Computed values

* HF-induced splitting of Si(OH)F₂-OSiH₃ (SiO₂ model cluster) at its Si–O bond under aqueous conditions, 1 M etchant, 6 more waters treated explicitly, associative channel: ωB97M-V/C-PCM//B3LYP-D4 (remark: this method missed its lab check) relative Gibbs energy of the pre-reactive complex (25 °C, separated reactants as zero) 30.1 kJ/mol, G_rel of the 1st TS (forming Si–F bond, 25 °C, zero at separated reactants) 41.9 kJ/mol, relative free energy ΔG of the adduct IM1 at 25 °C (separated reactants taken as zero) 9.8 kJ/mol, relative Gibbs energy of the adduct INT2 (25 °C, separated reactants as zero) 34.8 kJ/mol, ΔG(separated reactants → Si-O cleavage TS3) at 25 °C 40.1 kJ/mol, Gibbs free energy of the product complex relative to the separated reactants at 25 °C 29.6 kJ/mol
* strained SiO₂ etching by H₂PO₄⁻(aq) (ring cluster Si(OH)₂O(SiH₂O), Si-O bond broken at Si(OH)₂-O), 1 M etchant, 3 more waters treated explicitly, associative channel: LC-ωPBE-D3(BJ)/SMD//B3LYP-D4 (remark: this method missed its lab check) relative Gibbs energy of the pre-reactive complex (25 °C, separated reactants as zero) -1.7 kJ/mol, G_rel of the 1st TS (forming Si–O bond, 25 °C, zero at separated reactants) 5.1 kJ/mol, ΔG(separated reactants → intermediate adduct) at 25 °C -18.4 kJ/mol, ΔG‡(TS2) with respect to the separated reactants for Si–O bond scission at 25 °C -8.4 kJ/mol, Gibbs free energy of the product complex relative to the separated reactants at 25 °C -99.6 kJ/mol
* the aqueous cleavage of the Si-O bond of Si(CH2OH)(OH)2-OSiH3 (a cluster model of a low-k film or a silane's monolayer) by water (helped by H3PO4), 3 further explicit waters, etchant at 1 mol/L, associative path: LC-ωPBE-D3(BJ)/SMD//B3LYP-D4 (remark: this method missed its lab check) relative Gibbs energy of the pre-reactive complex (25 °C, separated reactants as zero) 6.3 kJ/mol, ΔG(separated reactants → intermediate adduct) at 25 °C 65.9 kJ/mol, Gibbs free energy ΔG at 25 °C of the second transition state, in which the Si–O bond breaks and H is transferred, referenced to infinitely separated reactants 70.0 kJ/mol, Gibbs free energy of the product complex relative to the separated reactants at 25 °C 22.3 kJ/mol
* oxidation of the Si-Si bond of cluster-model silicon, SiH₃-SiH₃, by H₂O₂ in water, multistep oxidation in 1 M etchant with 4 extra explicit solvent waters: DLPNO-CCSD(T)/CBS//B3LYP-D4 plus ωB97M-V/SMD solvation (remark: this method missed its lab check) relative Gibbs energy of the pre-reactive complex (25 °C, separated reactants as zero) 31.1 kJ/mol, G_rel (intermediate, scissile bond intact, 25 °C, zero at separated reactants) 110.3 kJ/mol, Gibbs energy at 25 °C of the second activated complex (formation of Si–O, scission of Si–Si and O–O, transfer of hydrogen) taking the separated reactants as zero 128.4 kJ/mol, Gibbs free energy of the product complex relative to the separated reactants at 25 °C -485.1 kJ/mol
* aqueous cleavage of the Si-O bond of Si-OH at a corner of the cube Si8O12, whose other corners bear H (a cluster model of SiO2) by HF2⁻, 1 M etchant, 3 more waters treated explicitly, associative channel: ωB97M-V/C-PCM//B3LYP-D4 (remark: this method missed its lab check) relative Gibbs energy of the pre-reactive complex (25 °C, separated reactants as zero) 25.0 kJ/mol, G_rel of the 1st TS (forming Si–F bond, 25 °C, zero at separated reactants) 54.6 kJ/mol, relative free energy ΔG of the adduct IM1 at 25 °C (separated reactants taken as zero) 40.4 kJ/mol, TS2 free energy vs. free reactants (2 H transfers, 25 °C) 66.3 kJ/mol, relative Gibbs energy of the adduct INT2 (25 °C, separated reactants as zero) 50.1 kJ/mol, ΔG(separated reactants → Si-O cleavage TS3) at 25 °C 59.3 kJ/mol
* water attack on cluster-modeled SiO₂ (Si(OH)₂F-OSi(OH)₃) with Si-O bond rupture in aqueous solution, no further explicit solvent waters, etchant at 1 M, associative pathway: ωB97M-V/C-PCM//B3LYP-D4 (remark: this method missed its lab check) relative Gibbs energy of the pre-reactive complex (25 °C, separated reactants as zero) 3.1 kJ/mol, G_rel of the 1st TS (forming Si–O bond, 25 °C, zero at separated reactants) 40.0 kJ/mol, ΔG(separated reactants → intermediate adduct) at 25 °C 36.7 kJ/mol, Gibbs free energy ΔG at 25 °C of the second transition state, in which the Si–O bond breaks and H is transferred, referenced to infinitely separated reactants 131.4 kJ/mol, Gibbs free energy of the product complex relative to the separated reactants at 25 °C 27.5 kJ/mol
* In–N oxidation by H₂O₂(aq) in InN modeled as the InCl₂(H₂O)-NH₂ cluster, multistep oxidation in 1 M etchant with 3 extra explicit solvent waters: r2SCAN-D4/SMD//B3LYP-D4 (remark: this method missed its lab check; includes the metal's uptake of water; the metal may hold too few waters) relative Gibbs energy of the pre-reactive complex (25 °C, separated reactants as zero) -18.4 kJ/mol, ΔG‡(TS1) vs. separated reactants (In–O formation + H transfer, 25 °C) 15.5 kJ/mol
* breaking of the Si-O bond of Si(OH)₃-OH with H₃PO₄ as the aqueous etchant, no further explicit solvent waters, etchant at 1 M, associative pathway: DLPNO-CCSD(T)/CBS//B3LYP-D4 plus ωB97M-V/SMD solvation (remark: this method missed its lab check) relative Gibbs energy of the pre-reactive complex (25 °C, separated reactants as zero) 15.6 kJ/mol, ΔG‡(TS1) vs. separated reactants (Si–O formation + H transfer, 25 °C) 65.1 kJ/mol, relative free energy ΔG of the adduct IM1 at 25 °C (separated reactants taken as zero) 35.7 kJ/mol, relative Gibbs energy of the adduct INT2 (25 °C, separated reactants as zero) 33.4 kJ/mol, ΔG‡(TS2) with respect to the separated reactants for Si–O bond scission at 25 °C 35.3 kJ/mol, Gibbs free energy of the product complex relative to the separated reactants at 25 °C 3.1 kJ/mol
* aqueous-phase reaction of OH⁻ with SiH₂(SiH₃)-SiH₃ (Si cluster model) that breaks the Si-Si bond, no further explicit solvent waters, etchant at 1 M, associative pathway: ωB97M-V/C-PCM//B3LYP-D4 (remark: this method missed its lab check; with so few waters the separated reactants lie too high, so the etchant seems too reactive) relative Gibbs energy of the pre-reactive complex (25 °C, separated reactants as zero) 18.3 kJ/mol, G_rel of the 1st TS (forming Si–O bond, 25 °C, zero at separated reactants) 22.6 kJ/mol, relative free energy ΔG of the adduct IM1 at 25 °C (separated reactants taken as zero) -52.4 kJ/mol, relative Gibbs energy ΔG of INT2 (bond cleaved, incoming group bound to the central atom, 25 °C, separated reactants as zero) -59.3 kJ/mol, TS3 free energy referenced to the free reactants (H transfer, 25 °C) -43.9 kJ/mol, Gibbs free energy of the product complex relative to the separated reactants at 25 °C -110.4 kJ/mol
* aqueous cleavage of the Si-Si bond of Si(OH)3-SiH2PH2 (a cluster model of phosphorus-doped silicon) by HF, 1 M etchant, 3 more waters treated explicitly, associative channel: DLPNO-CCSD(T)/CBS//B3LYP-D4 plus ωB97M-V/SMD solvation (remark: this method missed its lab check) relative Gibbs energy of the pre-reactive complex (25 °C, separated reactants as zero) 28.1 kJ/mol, G_rel of the 1st TS (forming Si–F bond, 25 °C, zero at separated reactants) 64.0 kJ/mol, relative free energy ΔG of the adduct IM1 at 25 °C (separated reactants taken as zero) 45.3 kJ/mol, Gibbs free energy ΔG at 25 °C of the second transition state, in which the Si–Si bond breaks, referenced to infinitely separated reactants 85.5 kJ/mol, relative Gibbs energy ΔG of INT2 (bond cleaved, incoming group bound to the central atom, 25 °C, separated reactants as zero) 62.6 kJ/mol, TS3 free energy referenced to the free reactants (H transfer, 25 °C) 63.5 kJ/mol
* aqueous-phase reaction of NH₂O⁻ with SiF₃-SiH₃ (Si cluster model) that breaks the Si-Si bond, 1 M etchant, 3 more waters treated explicitly, associative channel: ωB97M-V/SMD//B3LYP-D4 (remark: this method missed its lab check) relative Gibbs energy of the pre-reactive complex (25 °C, separated reactants as zero) 36.3 kJ/mol, relative free energy ΔG of the adduct IM1 at 25 °C (separated reactants taken as zero) -40.5 kJ/mol, relative Gibbs energy of TS2 (Si-O formation and H transfer, 25 °C, separated reactants = 0) -17.9 kJ/mol, relative Gibbs energy of the adduct INT2 (25 °C, separated reactants as zero) -66.1 kJ/mol, ΔG(separated reactants → Si-N cleavage TS3) at 25 °C -49.0 kJ/mol, Gibbs free energy change for forming the third intermediate (adduct) from the isolated reactants at 25 °C -82.6 kJ/mol
* wet-etch scission of the Si-Si bond of the boron-doped silicon model cluster SiF₃-SiH₂BH₃⁻ by HF₂⁻, 3 further explicit waters, etchant at 1 mol/L: ωB97M-V/C-PCM//B3LYP-D4 (remark: this method missed its lab check; continuum solvation is poor at so high a charge) relative Gibbs energy of the pre-reactive complex (25 °C, separated reactants as zero) 36.7 kJ/mol, Gibbs free energy of the product complex relative to the separated reactants at 25 °C -129.0 kJ/mol
* H₃O⁺-driven hydrolytic Si–C bond breaking in aqueous solution for Si(OH)₃–CF₃, a cluster model of an unexposed or plasma-treated low-k film, 1 M etchant, 3 more waters treated explicitly, associative channel: LC-ωPBE-D3(BJ)/SMD//B3LYP-D4 (remark: this method missed its lab check; probably too high, as the hydronium must stay beside the bond) relative Gibbs energy of the pre-reactive complex (25 °C, separated reactants as zero) 33.0 kJ/mol, ΔG‡(TS1) vs. separated reactants (Si–O formation + H transfer, 25 °C) 106.0 kJ/mol, ΔG(separated reactants → intermediate adduct) at 25 °C 89.7 kJ/mol, ΔG(TS2) vs. separated reactants (Si–C scission, 2 H transfers, 25 °C) 160.3 kJ/mol, Gibbs free energy of the product complex relative to the separated reactants at 25 °C -66.7 kJ/mol
* H₂SO₅-induced Si–C bond oxidation in aqueous medium for a cluster mimicking low-k SiOC:H (Si(OH)F₂-CH₃), 1 mol dm⁻³ preassociated etchant, 3 further water molecules treated explicitly, oxidation in more than one elementary step: r2SCAN-D4/SMD//B3LYP-D4 (remark: this method missed its lab check) relative Gibbs energy of the pre-reactive complex (25 °C, separated reactants as zero) 14.5 kJ/mol, relative Gibbs free energy of TS1 (Si-O bond forming and 2 H transfers, 25 °C, separated reactants set to zero) 49.4 kJ/mol, ΔG(separated reactants → intermediate adduct) at 25 °C 48.9 kJ/mol, Gibbs energy of the second transition state relative to the separated reactants (C-O forms, Si-C breaks, O-O breaks and 2 H transfers, 25 °C) 80.2 kJ/mol, Gibbs free energy of the product complex relative to the separated reactants at 25 °C -311.8 kJ/mol
* HF-induced splitting of SiF₃-Ge(SiH₃)₃ (SiGe model cluster) at its Si–Ge bond under aqueous conditions, 1 M etchant, 3 more waters treated explicitly, associative channel: r2SCAN-D4/SMD//B3LYP-D4 (remark: this method missed its lab check) relative Gibbs energy of the pre-reactive complex (25 °C, separated reactants as zero) 27.4 kJ/mol, relative free energy ΔG of the adduct IM1 at 25 °C (separated reactants taken as zero) -0.8 kJ/mol, ΔG‡(TS2) with respect to the separated reactants for Si–Ge bond scission at 25 °C 54.4 kJ/mol, relative Gibbs energy ΔG of INT2 (bond cleaved, incoming group bound to the central atom, 25 °C, separated reactants as zero) 45.0 kJ/mol, Gibbs free energy of the product complex relative to the separated reactants at 25 °C -70.1 kJ/mol
* HF-induced splitting of Si(OH)₂F-OSiH₃ (SiO₂ model cluster) at its Si–O bond under aqueous conditions, 1 M etchant, 6 more waters treated explicitly, associative channel: PBE0-D3(BJ)/SMD//B3LYP-D4 (remark: this method missed its lab check) relative Gibbs energy of the pre-reactive complex (25 °C, separated reactants as zero) 9.8 kJ/mol, G_rel of the 1st TS (forming Si–F bond, 25 °C, zero at separated reactants) 38.4 kJ/mol, relative free energy ΔG of the adduct IM1 at 25 °C (separated reactants taken as zero) 19.1 kJ/mol, G_rel of the 2nd TS (H transfer, 25 °C, reference: reactants at infinite separation) 38.6 kJ/mol, relative Gibbs energy of the adduct INT2 (25 °C, separated reactants as zero) 35.2 kJ/mol, ΔG(separated reactants → Si-O cleavage TS3) at 25 °C 39.8 kJ/mol